Calculated properties

Q: What does r2SCAN meta-GGA give for a regular Hf–O bond near the HfSiO<sub>4</sub>/Si(001) interface (1.4 Å into the amorphous HfSiO4 from interface 1, the upper (001) face of Si against HfSiO4, total charge 0, reaction: Hf-O + H2 → Hf-H + H-O) (remark: one path at one site in one model; not checked against measurements)?
A: The E<sub>IS</sub> − E(site⁰) − E(H<sub>2</sub>, gas) is 0.21 eV, the energy of the transition state with respect to the neutral site plus free H<sub>2</sub> is 2.77 eV and the E<sub>FS</sub> relative to neutral site + H<sub>2</sub>(g) is 2.54 eV.